DFT results

We ran r2SCAN+rVV10 on the reaction Y-O + H2O → Y-OH + H-O of one molecule with one Y-O bond in Y2Si2O7 in non-crystalline form (at one 2.26 Å bond picked for a low product, with the attacked Y bonded to 8 O, and the leaving O to 1 Si and 2 Y at angles of 98° and 141° to the bond, in the product) (remark: a learned potential made the glass; other bonds change too; the attacked bond doesn't fully break) and found that its net charge on the attacked Y by Bader partitioning is 2.32 e, its net Bader charge on the departing O is -1.51 e, its Bader effective charge of the O atom originating from the molecule is -1.37 e and its net Bader charge on the transferring H is 0.68 e.

When the reaction Y-O + HF → Y-F + H-O of one molecule with one Y-O bond in Y2O3 in non-crystalline form (at one 2.18 Å bond picked for a low product, with the attacked Y bonded to 6 O, and the leaving O to 3 Y at angles of 98° and 110° to the bond, before the molecule comes) is calculated with r2SCAN+rVV10 (remark: a learned potential made the glass), the net charge on the attacked Y by Bader partitioning is 2.16 e and the net Bader charge on the departing O is -1.43 e.